[r2SCAN+U] α-mercury(I) molybdate: formation energy = -1.30 eV atom⁻¹
[r2SCAN+rVV10] orthorhombic Ta5VS4 (tantalum vanadium sulfide) in Aem2: formation energy = -0.85 eV atom⁻¹